Computed values

crystal	system	functional	remark	mixing enthalpy at 0 K relative to 0.5 rock-salt CaO + 0.5 rock-salt BaO [meV per formula unit]
rock-salt CaO with 8 Ba for Ca in 16 formula units	one quasi-random cell, stress-free	DFT-LDA	not checked against measurements	219.6